DFT results

InGaTa4Te4 (space group Pbam); r²SCAN; net magnetic moment μ 0.0 μB per atom